CCHO* on Ru(10-15)
functional: rev-vdW-DF2
nearest surface Ru distance from adsorbate C: 1.99 Å
nearest surface Ru distance from adsorbate O: 2.14 Å
carbon–carbon bond length in the adsorbate: 1.42 Å
d_C–H of the adsorbed species: 1.10 Å
d_C–O of the adsorbed species: 1.35 Å